{"compound": "La6GeAs3S2", "space_group": "P-1", "system": "phosphorus substitutional on arsenic (site 2 of 2), sublattice concentration 1/9", "method": "PET-OMat-S (machine-learned potential)", "substitution energy [eV]": -0.09}
{"compound": "Al4CO4", "space_group": "Cmc21", "method": "hybrid DFT (HSE06)", "theoretical widest gap near the Fermi level [eV]": 5.181, "theoretical gap between filled and empty levels [eV]": 5.181}
{"compound": "Na2TlPO4 (100) surface", "space_group": "I-42m", "system": "t_film = 11.2 Å", "method": "PBEsol+D3(BJ)", "ionization energy [eV]": 5.44}
{"compound": "Pt2BiSb", "space_group": "P-6m2", "system": "neutral antimony vacancy, 32-atom supercell, referenced to the pure elements", "method": "hybrid DFT (HSE06)", "remark": "doubtful: it includes the strain energy of another functional's geometry", "defect formation energy [eV]": 1.65}
{"compound": "Au2AlGaGe2Se8", "space_group": "C2", "method": "PET-MAD-S 1.6 (machine-learned potential)", "bulk modulus [GPa]": 40}
{"compound": "Ba4Sb3", "space_group": "I-43d", "system": "neutral native antimony interstitial, supercell of 28 atoms", "method": "DFT (r2SCAN)", "largest shift of a host atom [Å]": 0.451}
{"compound": "SrS3", "system": "(100) film, about 13 Å thick, with Te for the outermost S", "method": "BEEF-vdW", "theoretical smallest direct gap [eV]": 1.208}
{"compound": "HfNi2Te3 (110) surface", "space_group": "C2/m", "system": "t_film = 11.2 Å", "method": "hybrid DFT (HSE06)", "work function [eV]": 4.96}
{"compound": "Zr6IrBiSb", "space_group": "P-6", "method": "DFT (LDA)", "density of states within about 0.4 eV of the Fermi level [states/eV per atom]": 0.860}
{"compound": "YScCu", "space_group": "I4mm", "method": "SOGGA", "remark": "doubtful: it includes the strain energy of another functional's geometry", "energy of formation [eV/atom]": -0.08}
{"compound": "zinc-blende AlP", "space_group": "F-43m", "method": "DFT (LDA)", "theoretical widest gap near the Fermi level [eV]": 1.506, "theoretical gap between filled and empty levels [eV]": 1.506, "experiment": "band gap 2.5 eV (sphalerite, 298 K)"}
{"compound": "MgLaAgSi2 (100) surface", "space_group": "I-4m2", "system": "t_film = 4.2 Å", "method": "hybrid DFT (HSE06)", "remark": "doubtful: the k-points may have missed a band edge, or a crossing of bands", "theoretical band gap [eV]": 0.20}
{"compound": "CaPd2Sb", "space_group": "Pnma", "method": "hybrid DFT (HSE06)", "remark": "doubtful: it includes the strain energy of another functional's geometry", "energy of formation [eV/atom]": -0.98}
{"compound": "RbSr2TaO5 (010) surface", "space_group": "Immm", "system": "t_film = 9.4 Å", "method": "hybrid DFT (HSE06)", "surface energy [J/m2]": 1.07}
{"compound": "MgZn2Te3 (110) surface", "space_group": "C2221", "system": "t_film = 11.8 Å", "method": "DFT (r2SCAN)", "ionization energy [eV]": 5.85}
{"compound": "Sc2AuGa3 (11-20) surface", "space_group": "P3m1", "system": "t_film = 6.5 Å", "method": "hybrid DFT (HSE06)", "work function [eV]": 4.23}
{"compound": "ZrTiSn2S8", "space_group": "P2/m", "system": "bromine substitutional on sulfur (next to 2 Sn and 1 Ti), sublattice concentration 1/16", "method": "mBEEF", "remark": "doubtful: it includes the strain energy of another functional's geometry", "substitution energy [eV]": -0.62}
{"compound": "Sr2HfPt4Ge3", "space_group": "C222", "method": "r2SCAN+rVV10", "density of states within about 0.4 eV of the Fermi level [states/eV per atom]": 0.548}
{"compound": "La2PdCu3Al4", "space_group": "C222", "system": "silver substitutional on copper (4-fold site), sublattice concentration 1/9", "method": "optB86b-vdW", "remark": "doubtful: it includes the strain energy of another functional's geometry", "substitution energy [eV]": -0.01}
{"compound": "ZrV2SnSe8", "space_group": "C2", "system": "freestanding sheet, 1 monolayer", "method": "DFT (r2SCAN)", "net moment [μB/atom]": 0.18}
{"compound": "Pd9SnPb2", "space_group": "P-3m1", "method": "SCAN+rVV10", "energy of formation [eV/atom]": -0.35}
{"compound": "InAlSe2 (010) surface", "space_group": "Cc", "system": "t_film = 13.0 Å", "method": "DFT (r2SCAN)", "remark": "doubtful: it includes the strain energy of another functional's geometry", "surface energy [J/m2]": 0.23}
{"compound": "WMoGeSi3 (010) surface", "space_group": "Cmcm", "system": "t_film = 11.9 Å", "method": "hybrid DFT (HSE06)", "remark": "doubtful: it includes the strain energy of another functional's geometry", "surface energy [J/m2]": 2.44}
{"compound": "WMoS2Te2", "space_group": "R3m", "system": "bismuth substitutional on sulfur (next to 3 Mo), sublattice concentration 1/8", "method": "DFT-PBEsol", "remark": "doubtful: the moment doesn't fit the electron count, so bands are partly filled on this k-mesh", "net spin moment of the cell [μB]": 0.551, "largest spin moment on one atom [μB]": 0.122}